{"compound": "orthorhombic ordered ScCoSn0.5Si0.5", "space_group": "No. 42", "method": "PBEsol", "remark": "doubtful: the cell and its end members may not have kept one structure", "energy of mixing from ScCoSn and ScCoSi in the Fmmm structure [meV/atom]": 39.85}